Computed values

| Compound | Case | Functional | Remark | Arrhenius activation energy of desorption of the gaseous product (250 °C) [eV] | Log10 of the rate constant of desorption of the gaseous product in s⁻¹ (250 °C) |
|---|---|---|---|---|---|
| a-SiO₂ with 4.1 F/nm² | reaction F* + aniline → NHPh* + HF, cell footprint 1.45 nm², gas pressure set to 10 Pa | transition-state theory on ωB97M-V//r2SCAN+rVV10 | not checked against measurements; one patch of a glass that a learned potential made; the slab has a lower form | 0.23 | 12.8 |
| β-Si₃N₄(0001) surface terminated with 6.0 OH nm⁻² and 6.0 NH nm⁻² | reaction Ru(dmbd)(CO)3 → Ru(dmbd)(CO)2* + CO (Ru(dmbd)(CO)3 = tricarbonyl(2,3-dimethylbutadiene)ruthenium), cell footprint 1.50 nm², gas pressure set to 10 Pa | transition-state theory on ωB97M-V//r2SCAN+rVV10 | not checked against measurements; the slab has a lower form; with estimated vibrations | 0.16 | 11.6 |
| a-HfO₂ slab with 6.7 surface OH per nm² | reaction O-H* + Hf(OtBu)4 → O-Hf(OtBu)3* + tBuOH (Hf(OtBu)4 = tetrakis(tert-butoxo)hafnium) at a full inhibitor layer of butylphosphonic acid (bound by BuPO3H2 + OH* → PC4H10O3* + H2O; 3.3 per nm²), less one molecule per cell,, cell footprint 1.19 nm², gas pressure set to 10 Pa | transition-state theory on HSE06-D3(BJ)//r2SCAN+rVV10 | not checked against measurements; a surface atom is drawn up, over an unknown barrier; one patch of a glass that a learned potential made; the separated products may be too high; with estimated vibrations | 0.83 | 11.1 |
| a-TiO₂ slab with 4.1 surface OH per nm² | reaction [C2H5O]* + Hf(NMe2)4 → NMe2* + [C2H5O]Hf(NMe2)3 (Hf(NMe2)4 = tetrakis(dimethylamido)hafnium) at a full inhibitor layer of ethanol (bound by EtOH + OH* → C2H5O* + H2O; 4.1 per nm²), less one molecule per cell,, cell footprint 1.46 nm², gas pressure set to 10 Pa | transition-state theory on rev-vdW-DF2//r2SCAN+rVV10 | not checked against measurements; in the adsorbed product the ligand only bridges to the surface; one patch of a glass that a learned potential made; with estimated vibrations | 1.13 | 11.2 |